DFT results

- gas-phase DEA pathway of Rh(CO)(NH3) with Rh(CO)⁻ as the ionic fragment and NH3 as the neutral fragment: ωB97M-V//ωB97X-D3(BJ) (remark: not checked against measurements; unsure, as CCSD(T) disagrees) thermochemical threshold energy at 0 K 0.40 eV
- 3C-SiC (space group F-43m, No. 216), Zn_Si center: DD-RSH-CAM (remark: a charge may not be stable) highest stable charge 1 e, lowest stable charge -2 e
- lone ruthenium adatom on a pseudomorphic Cu monolayer film on Co(0001): transition-state theory on r²SCAN+rVV10 with RPBE's prefactor (remark: not checked against measurements; the added element's arrangement is assumed; only a scale, as the barrier is under 3 kT) rate per path of hopping in the easiest direction (25 °C) 5.9e+11 s⁻¹, rate per path of hopping in the easiest direction (100 °C) 7.1e+11 s⁻¹, rate per path of hopping in the easiest direction (250 °C) 8.8e+11 s⁻¹, rate per path of hopping in the easiest direction (400 °C) 9.9e+11 s⁻¹
- the reaction Al(acac)(CH3)2* → Al(CH3)2* + acac* on Al/Ir-terminated IrAl(110), acac: acetylacetonate: optB88-vdW//rev-vdW-DF2 (remark: this method puts whole depositions too far uphill; a bond is so stretched that an adsorbate may be little more than its pieces) reaction energy (each species adsorbed separately) 0.70 eV
- the reaction AlH* → Al* + H* on Al-terminated Al3Ta(110): rev-vdW-DF2 Al-H distance in the transition state (breaking bond) 2.36 Å, magnitude of the transition state's imaginary frequency (rigid slab) 254 cm-1, net Bader charge on the adsorbate in the transition state -0.55 e, zero-point correction to the forward barrier -0.03 eV
- aqueous [Hf(HPO4)(OH)4(H2O)]²⁻, octahedral, singlet, ligand bound by 1 phosphoryl O, protonated at phosphoryl O; ligand, in any protonation state: phosphate: B3LYP-D4/C-PCM with 12 explicit outer waters mean bond length from Hf to the ligand's phosphoryl O 2.119 Å, mean bond length from Hf to hydroxide 2.076 Å, mean bond length from Hf to water 2.351 Å, number of hydrogen bonds donated to the outer waters 5, number of hydrogen bonds accepted from the outer waters 10
- gas-phase reaction MoOI4 → MoOI3 + I: a collision-limit estimate on ωB97M(2)//PBE0-D3(BJ) with Lindemann falloff (remark: not checked against measurements) log10 of an upper bound on the rate constant in s⁻¹ (300 °C, in 100 Pa of N2) 5.9
- copper interstitial in hydrogenated silicon nitride glass (SiN:H), 20 at.% hydrogen, E_F at midgap: HSE06 on r²SCAN geometries (remark: not checked against measurements; the glass is a bond-switching model; the guest binds to a flaw of the glass in some cells) most stable charge state 1 e